C8H4O4Sn (space group No. 5), p-type conduction by HSE06+SOC (remark: The holes are so heavy that they may hop rather than move in bands, which the calculation assumes) → S at carrier concentration 1e+18 cm⁻³ and T = 600 K 756 μV K⁻¹, S at carrier concentration 1e+19 cm⁻³ and T = 600 K 557 μV K⁻¹, S at carrier concentration 1e+20 cm⁻³ and T = 600 K 358 μV K⁻¹, S at carrier concentration 1e+21 cm⁻³ and T = 600 K 150 μV K⁻¹
NdLi3Sb2 (space group No. 164), p-type conduction by HSE06 → S at carrier concentration 1e+18 cm⁻³ and T = 600 K -7 μV K⁻¹, S at carrier concentration 1e+19 cm⁻³ and T = 600 K 59 μV K⁻¹, S at carrier concentration 1e+20 cm⁻³ and T = 600 K 102 μV K⁻¹